Task: estimate the r²SCAN result for Hf on the Bi site (HfBi) in anti-ThCr2Si2-type BiLa2O2 (1 out of 5).
Answer: average distance from the dopant site to its 20 nearest neighbors 3.889 angstrom and change in average atomic volume 5.606 %